Computed values

B3LYP-D4/C-PCM with no outer waters run on [Co(C₆H₅N₃)(OH)(H₂O)₄]2+ cation in aqueous media, octahedral, singlet, ligand bound by 1 ring N, protonated at ring N; ligand, in any protonation state: benzotriazole finished: bond length d(Co–N) to the ligand's ring donor atom = 1.912 angstrom, Co–O(hydroxo) bond length = 1.835 angstrom, shortest cobalt–water bond length = 1.929 angstrom, longest Co–OH2 bond length = 1.984 angstrom